Simulation summary

Within r2SCAN meta-GGA, an O atom (bonded to 1 In and 2 Ga; 3.46 Å from the defect) at an O vacancy holding one H (charge +1; as H on metal; the missing O was bonded to 2 In and 1 Zn; nearest metals In at 2.1 Å, In at 2.1 Å, Zn at 2.7 Å, Zn at 3.6 Å and Zn at 3.6 Å) in low-density amorphous InGaZnO4 (5.53 g/cm³) (remark: not checked against measurements; a learned potential made the glass; without the cell's charged background, about 0.2 eV higher per unit of positive charge; with the core hole its sign may differ) is found to have an initial-state O 1s binding-energy shift (relative to its element's mean in the defect-free film) of -0.02 eV and an initial-state O 1s binding-energy shift (relative to the same atom without the defect) of 0.06 eV.